First-principles data

Calculations on a (100)-oriented NaLiSeO4 surface (I-4, No. 82) (5.3 Å thick layer) with TASK yield an ionization potential (IP) of 6.9 eV.